1. Si: silicon with 1 B and 2 O added, and 2 Si removed, in charge state −1, structure 042383: PBEsol relative energy (starting structure = 0) -0.24 eV
2. HfO2: monoclinic HfO2 with 1 Si added, and 1 Hf and 2 O removed, in charge state +2, structure cd27c0: PBEsol relative energy (starting structure = 0) 0.21 eV